First-principles data

Calculations on ordered Mg0.2Zn0.8O [No. 156] (-1% (0001) biaxial strain) with PBEsol yield a strain along the (0001) plane normal of 1.052 %.
With PBE+D3(BJ), we obtain for WTiSSe3 [P3m1] (+3% biaxial strain in the (0001) plane) a strain along the (0001) plane normal of -1.167 %.
Calculations on In2Ga3YN6 [No. 156] (-1.5% (0001) biaxial strain) with PBEsol yield a strain along the (0001) plane normal of 1.008 %.
With PBEsol, we obtain for Ba2CuO2Cl [No. 166] (-1% (0001) biaxial strain) a strain along the (0001) plane normal of 1.036 %.
Calculations on HfTiCSi [No. 160] (+1.5% (0001) biaxial strain) with r²SCAN yield a strain along the (0001) plane normal of -1.473 %.
Calculations on ScVAs2 [No. 166] (-0.8% (0001) biaxial strain) with PBEsol yield a strain along the (0001) plane normal of 0.799 %.
Calculations on ScMg2Se3F [No. 187] (-3% (0001) biaxial strain) with PBEsol yield a strain along the (0001) plane normal of 1.822 %.
Calculations on chromic fluoride [No. 167] (+1.2% (0001) biaxial strain) with PBEsol yield a strain along the (0001) plane normal of -0.757 %.
Calculations on ordered W0.5Mo0.5Se1.75Te0.25 [No. 156] (+3% (0001) biaxial strain) with PBE+D3(BJ) yield a strain along the (0001) plane normal of -1.167 %.
Calculations on Au3In2 [No. 164] (-1.2% (0001) biaxial strain) with PBE yield a strain along the (0001) plane normal of 1.023 %.
Calculations on AlB2 [P6/mmm] (-4.5% biaxial strain in the (0001) plane) with PBEsol yield a strain along the (0001) plane normal of 0.931 %.
Calculations on CdI2-type hafnium(IV) sulfide (-0.8% (0001) biaxial strain) with PBE+D3(BJ) yield a strain along the (0001) plane normal of 0.297 %.
Calculations on wurtzite zinc monoxide [No. 186] (+3% (0001) biaxial strain) with PBEsol yield a strain along the (0001) plane normal of -3.310 %.
With PBEsol, we obtain for MnS [R-3m] (+1.2% biaxial strain in the (0001) plane) a strain along the (0001) plane normal of -1.109 %.
Calculations on In4TeSeS2 [P3m1] (+1% biaxial strain in the (0001) plane) with PBE+D3(BJ) yield a strain along the (0001) plane normal of -0.773 %.
With r²SCAN, we obtain for NbSiC2 [P3m1] (-1% biaxial strain in the (0001) plane) a strain along the (0001) plane normal of 0.657 %.
Calculations on rhombohedral sodium metaniobate [No. 161] (+0.8% (0001) biaxial strain) with PBEsol yield a strain along the (0001) plane normal of -0.535 %.
With PBE+D3(BJ), we obtain for ε-indium(II) selenide (+1.5% (0001) biaxial strain) a strain along the (0001) plane normal of -1.175 %.
Calculations on ordered Sn0.25Si1.75GeC [No. 156] (-1.6% (0001) biaxial strain) with PBEsol yield a strain along the (0001) plane normal of 1.062 %.
Calculations on LiMgPt4 [No. 174] (+2.4% (0001) biaxial strain) with PBEsol yield a strain along the (0001) plane normal of -1.768 %.
With PBEsol, we obtain for CdSiN2 [No. 160] (+0.5% (0001) biaxial strain) a strain along the (0001) plane normal of -0.263 %.
Calculations on ordered Mg0.25Zn0.75O [No. 156] (-1.2% (0001) biaxial strain) with PBEsol yield a strain along the (0001) plane normal of 1.241 %.
Calculations on Sc2InN3 [P-3m1] (+1% biaxial strain in the (0001) plane) with LDA yield a strain along the (0001) plane normal of -0.556 %.
Calculations on mitrofanovite Pt3Te4 [No. 166] (+3% (0001) biaxial strain) with PBE+D3(BJ) yield a strain along the (0001) plane normal of -3.312 %.